Calculated properties

According to r2SCAN meta-GGA, a Σ5(310) grain boundary in molybdenum with carbon replacing the host atom at the small-volume site has a ΔE_seg per defect of -2.47 eV and an excess volume of 0.438 Å.
At the r2SCAN meta-GGA level, a (10-14) grain boundary in Ru with O in hole 1 shows a ΔE_seg per defect of -2.55 eV, a boundary energy γ of 0.36 J m-2 and an excess volume of 0.466 Å.
At the r2SCAN meta-GGA level, a Σ13(134) grain boundary in molybdenum with oxygen segregated to interstitial site 1 shows a ΔE_seg per defect of -2.40 eV, a boundary energy γ of 0.44 J m-2, an excess volume of 0.429 Å and a specific GB resistivity γ of 1.057 fΩ m².
At the r2SCAN (VASP, on a learned potential's structure, cutoff ev: 450, mesh ang: 32) level, a Σ9(114) grain boundary in Cu (structure 2) with S at interstitial site 2 shows a ΔE_seg per defect of -0.16 eV.
At the LDA (VASP, on a learned potential's structure, grain ang: 13, mesh ang: 16, relaxed ang: 9) level, a Σ13(320) grain boundary in Mo with vacancies at both the loose site and the tight site shows a ΔE_seg per defect of -1.67 eV and a boundary energy γ of 2.935 J m-2.
According to r2SCAN meta-GGA, a Σ7 (123) boundary in tungsten with nitrogen occupying interstitial position 1 has a ΔE_seg per defect of -2.52 eV, a boundary energy γ of 0.38 J m-2, an excess volume of 0.412 Å and a specific GB resistivity γ of 1.699 fΩ m².
At the PET-MAD (a learned potential, grain ang: 18, relaxed ang: 13) level, a Σ13(510) grain boundary in copper with carbon segregated to interstitial site 2 shows a ΔE_seg per defect of -0.56 eV and an excess volume of 0.362 Å.
At the r2SCAN (VASP, on a learned potential's structure, cutoff ev: 450, mesh ang: 32) level, a Σ5(310) grain boundary in Cu with O for its roomy atom shows a ΔE_seg per defect of -0.67 eV.
According to r2SCAN meta-GGA, a Σ7(123) grain boundary in Cu with its roomy atom taken out and its tight atom taken out has a ΔE_seg per defect of -1.16 eV, a boundary energy γ of 0.98 J m-2, an excess volume of 0.268 Å and a specific GB resistivity γ of 0.156 fΩ m².